Simulation summary

Ge2 Hf1 O6 Zr1 [P4/mmm] | SevenNet-l3i5 (machine-learned potential) | ΔH_f: -2.03 eV atom⁻¹
Al2 In1 N4 Y1 [P-42m] | GGA-PBE | ΔH_f: -0.93 eV atom⁻¹
Al2 B4 N5 P1 [Amm2] | PET-MAD-S 1.6+D3(BJ) (machine-learned potential) | ΔH_f: -0.42 eV atom⁻¹
Mo4S4Se3Te [P3m1] | LDA (remark: doubtful: it includes the strain energy of another functional's geometry) | ΔH_f: -0.84 eV atom⁻¹